formula, space group, functional, K0 [GPa]
S2Te4Zr3, P3m1, DFT (r2SCAN), 21